DFT results

crystal & case & theory & remark & energy of molecular adsorption, with negative values meaning bound [eV] \\
\hline
β-Si₃N₄(0001) with 6.0 OH/nm² and 6.0 NH/nm² & HfI4 adsorbed, 1.50 nm² supercell & optB88-vdW//r²SCAN+rVV10 & not checked against measurements; includes a surface proton's move; the slab has a lower form & -1.58 \\
amorphous HfO₂ with 6.7 OH per 100 Å² of surface & tetrakis(tert-butoxo)hafnium adsorbed on a full inhibitor layer of aniline (bound by aniline + OH* → C6H6N* + H2O; 4.2 per nm²), 1.19 nm² supercell & rev-vdW-DF2//r²SCAN+rVV10 & not checked against measurements; crowded by its periodic images; one patch of a glass that a learned potential made & -0.88 \\
clean Pt(111) & MoOCl4 adsorbed, 1.07 nm² supercell & RPBE//r²SCAN+rVV10 & not checked against measurements; its electronic state is in doubt & 0.22 \\
amorphous Al₂O₃ with 7.2 OH per 100 Å² of surface & HfCl4 adsorbed on a full inhibitor layer of aniline (bound by aniline + OH* → C6H6N* + H2O; 4.5 per nm²), less one molecule per cell,, 1.11 nm² supercell & r²SCAN+rVV10 & not checked against measurements; one patch of a glass that a learned potential made; the slab has a lower form & -1.47 \\